First-principles data

RhSi (space group Pnma), interstitial B diffusion, along the [100] axis of most rapid transport, exposed to B2H6 and H2 at 1 bar each, treated as a dilute solid solution with no compound precipitation
functional: PBEsol + harmonic transition-state theory on rescaled r²SCAN geometries and vibrations
remark: not checked against measurements; beyond the dilute limit, so only a formal value
log₁₀ of the permeability Φ (atoms m⁻¹ s⁻¹) at 800 °C: 16.9

Si-substituted R3m InGaZnO4 (In-site fraction 4%, dopant density 4.9×10²⁰ cm⁻³), gallium and zinc occupying different crystal layers, neutral dopant superlattice, r2SCAN cell parameters of the undoped host, SOC excluded
functional: DFT (r2SCAN)
remark: not checked against measurements
rigid-band Fermi level above the CBM of the pristine host at the same electron density: 0.788 eV
D(EF) for rigid bands of the pure host at matched electron density: 1.1e+21 per eV per cm³

gaseous Co(OMe)2, name: dimethoxocobalt
functional: CCSD(T)//ωB97X-D3(BJ)
remark: not checked against measurements; an electronic state is unsure
IP_vert: 8.90 eV

Hf(NMe2)4 adsorbed on a free monolayer of WSe2, not dissociated, surface concentration 0.66E14 cm-2
functional: HSE06-D3//r²SCAN+rVV10
remark: not checked against measurements
adsorption energy, negative when adsorption is favourable: -1.15 eV

gaseous SnClBr⁻, doublet, anion of: bromochlorotin
functional: ωB97X-D3(BJ)
vibrational wavenumber in the harmonic approximation (mode 1 out of 3, lowest first): 83 cm-1
vibrational wavenumber in the harmonic approximation (mode 2 out of 3, lowest first): 199 cm-1
vibrational wavenumber in the harmonic approximation (mode 3 out of 3, lowest first): 282 cm-1

H2SO4 in aqueous solution, singlet, protonated at sulfuryl O ×2; ligand, in any protonation state: sulfate
functional: ωB97M-V/SMD//B3LYP-D4 with no outer waters
HOMO energy: -12.115 eV
LUMO energy level (E_LUMO, potentially a diffuse state): 0.702 eV
solvation energy from a continuum solvent model: -69.1 kJ mol⁻¹
molecular dipole moment: 6.37 D

the gas-phase reaction Mo(C2H4)(CO)5 → Mo(C2H4)(CO)4 + CO
functional: CCSD(T)//PBE0-D3(BJ)
ΔH_diss(298 K) of the bond: 141.3 kJ mol⁻¹

beta-Ga2O3, interstitial Li diffusion, path: the lowest for long-range travel along one line, charge +1
functional: DFT (r2SCAN)
remark: not checked against measurements
migration energy: 0.36 eV
ΔVm (> 0 if the migration barrier rises under compression): 0.8 Å3
rate of change of the diffusion barrier with equibiaxial tensile strain in the (001) plane: -34 meV/%
dE_m/dε (uniaxial stress ∥ [100], tensile ε > 0): -18 meV/%